* bilayer of α-In2Se3-type Ga2Te3 (fourfold side down) in AbBcA BcCaB stacking, stacking notation starts at the bottom, capitals mark anions: optB86b-vdW (remark: not checked against measurements; rough, as the gap is nearly or fully closed; a layer's own planes slip at some shifts, so it may keep its form only by symmetry) electrostatic potential step (vacuum above minus below) -882.7 mV, interlayer shear mode of rigid layers 13.8 cm-1, interlayer breathing mode of rigid layers 19.6 cm-1
* bilayer of GaSe-type GaInS2 (S-Ga-In-S from the bottom) on GaSe in AbbA CaaC stacking, site letters run upward, cations lowercase and anions uppercase, layers constrained to equal in-plane lattice constants: optB86b-vdW (remark: not checked against measurements) electrostatic potential step (vacuum above minus below) -347.8 mV, interlayer shear mode of rigid layers 14.2 cm-1, interlayer breathing mode of rigid layers 26.2 cm-1